Simulation summary

With r2SCAN on r2SCAN+rVV10 geometries, we obtain for a free-standing Hf0.5Zr0.5O2 slab (parent phase: antipolar orthorhombic Pbca, orientation: (211), cation layers: 5) (indexed with a = 10.0 Å, b = 5.2 Å, c = 5.1 Å, alternating Hf/Zr layers, coverage of 3 HF per 90 Å² surface cell on each side) (remark: not checked against measurements; sensitive to the arrangement of H) a magnitude of the vacuum-level offset between the two faces of 0.69 eV.
Calculations on a substrate-free ZrO2 film 8 cation layers thick, cut parallel to the (100) plane of the tetragonal P42/nmc crystal (1 adsorbed NH3 per face per 37 Å² surface unit cell, indices based on a 3.6 × 3.6 × 5.2 Å unit cell) with LDA on r2SCAN+rVV10 geometries (remark: not checked against measurements; it may have no barrier to the lower form; sensitive to the arrangement of H; only metastable) yield a magnitude of the vacuum-level offset between the two faces of 0.01 eV.